First-principles data

Compound; Space group; System; Method; Remark; Defect formation energy [eV]
ordered Mg0.75Hg0.25S; Cmmm; neutral V_S center (next to 1 Hg and 5 Mg), relative to the pure elements, supercell of 32 atoms; HSE06 hybrid DFT; doubtful: it includes the strain energy of another functional's geometry; 1.6
ordered NaNbSe1.5S0.5; P3m1; neutral V_Se center (site 3 of 3), relative to the pure elements, supercell of 32 atoms; MACE-MPA-0 (machine-learned potential); -; 3.5
ordered Hf0.5Ti0.5TaO4; Cm; neutral V_Ta center (site 1 of 2), relative to the pure elements, supercell of 36 atoms; HSE06 hybrid DFT; doubtful: it includes the strain energy of another functional's geometry; 1.3
Ni6PtGe; P-6m2; neutral Pt_Ni center (site 2 of 2), relative to the pure elements, supercell of 24 atoms; HSE06 hybrid DFT; doubtful: it includes the strain energy of another functional's geometry; 0.0